Computed values

- tetragonal CaTaB4C4 (No. 83): MACE-MPA-0 (machine-learned potential) lowest Γ-point phonon frequency excluding acoustic modes (imaginary reported as negative) 34.56 cm⁻¹
- hexagonal sodium antimonide, -2.4% biaxial strain in the (11-20) plane: PBEsol lowest Γ-point phonon frequency excluding acoustic modes (imaginary reported as negative) 44.37 cm⁻¹
- tetragonal CoNi2Ge6 (No. 139): PBE lowest Γ-point phonon frequency excluding acoustic modes (imaginary reported as negative) 79.58 cm⁻¹
- tetragonal ruthenium dioxide (No. 136), -0.5% uniaxial strain along [001]: optB88-vdW lowest Γ-point phonon frequency excluding acoustic modes (imaginary reported as negative) 160.9 cm⁻¹